Simulation summary

At the PBEsol level, Ge4 Si6 W5 (Cm) ((001) plane strained biaxially by +2%, remaining dimensions unchanged) shows an average nearest-neighbor distance of 2.627 Å, a shortest Ge–neighbor distance in the first coordination shell of 2.621 Å and a maximum distance from Ge to its first-shell neighbors of 2.795 Å.